DFT results

Compound	Case	Functional	Wiberg bond order from Cd to the ligand's phosphoryl O	Smallest Cd–O(water) Wiberg bond index (WBI)	Maximum Cd–OH₂ Wiberg bond index
[Cd(C2H6O7P2)(H2O)4] in aqueous solution	octahedral, singlet, ligand bound by 2 phosphoryl O, protonated at alcohol O and phosphoryl O ×2; ligand, in any protonation state: 1-hydroxyethane-1,1-diphosphonate	ωB97M-V/SMD//B3LYP-D4 with no outer waters	0.11	0.10	0.11